DFT results

[DD-RSH-CAM] BiSbTe₃ in P2/m, #10, phosphorus atom occupying a bismuth lattice site (P_Bi), atomically ordered alloy: d_min(P–Te), q = 0 = 2.58 Å, P displacement from the ideal lattice site, charge state 0 = 0.15 Å